Simulation summary

Q: What does r2SCAN meta-GGA give for an O atom (bonded to 3 In and 1 Ga; 3.10 Å from the defect) at an O vacancy holding two H (charge 0; as two H on metals; the missing O was bonded to 2 In and 1 Zn; nearest metals In at 2.0 Å, In at 2.1 Å, Zn at 2.2 Å, Ga at 2.9 Å and Zn at 3.3 Å) in amorphous phase of InGaZnO4 (3 K/ps quench) (remark: such values missed their lab check; a learned potential made the glass)?
A: The NQCC C_Q for ¹⁷O is 1.90 MHz and the quadrupole asymmetry parameter η is 0.89.